compound, symmetry, case, functional, remark, result, measured
TaTiGe2Si2, C2, -, PET-MAD-S 1.6 (machine-learned potential), -, volume 15.0 Å³/atom, -
W2NbS5Se, Cm, "two-dimensional (2D) nanosheet, thickness of 2 layers", PBE+D3(BJ), -, cleavage energy 0.63 J/m2, -
BiSbTe3, -, sheet, r²SCAN, doubtful, ionization energy 5.30 eV, -
TiSiO4 (titanium orthosilicate), F-43m, -, HSE, -, calculated band gap 5.87 eV, -
Hg2TeSe, P-4m2, -, r²SCAN+D3(BJ)-ATM, -, volume 32.0 Å³/atom, -
GaAl4P3As2, Cm, -, GGA-PBEsol, doubtful, mean electron effective mass 0.33 m_e, -
SiGeO4, P1, -, HSE06+D3(BJ), doubtful: it includes the strain energy of another functional's geometry, energy of mixing from SiO2 and GeO2 in the P1 structure 5.568 meV/atom, -
HfTiO4, P21212, "(010) surface, 5.1 Å film", HSEsol, -, calculated band gap 4.59 eV, "HfTiO4 (orthorhombic, Pbcn): optical gap 3.42 eV (film, as deposited, indirect allowed transition, XPS Hf:Ti 0.48:0.52, optical absorption)"
Al5PAs3Sb, Imm2, "neutral interstitial Al, simulation box of 30 atoms", GGA-PBE, -, largest shift of a host atom 0.220 Å, -
indium bismuth phosphide In2BiP, P4mm, -, AM05, -, density of states within about 0.4 eV of the Fermi level 0.299 states/eV per atom, -
In4TeSeS2, Cm, -, PBE+D3(BJ), -, mean electron effective mass 0.11 m_e, -
L12 NiFe3, Pm-3m, -, revPBE, -, net magnetic moment 1.62 μB/atom, -
sodium silver indium sulfide Na2AgIn3S6, C2/m, "(0 1 0) facet, 5.7-Å-thick slab", r²SCAN, -, electron affinity 3.34 eV, -
HgCd2SeTe2, P3m1, "(11-20) facet, 6.7-Å-thick slab", DFT-LDA, doubtful: it includes the strain energy of another functional's geometry, surface energy 0.34 J/m2, -
MoSeTe, Cm, "two-dimensional (2D) nanosheet, 1 layer thick", HSE06@PBE, -, calculated band gap 1.85 eV, -
Ti-Ag-Au compound Ti6AgAu, Fm-3m, "neutral Ag on the Ti site, simulation box of 32 atoms", GGA-PBE, doubtful, net spin moment of the cell 1.948 μB, -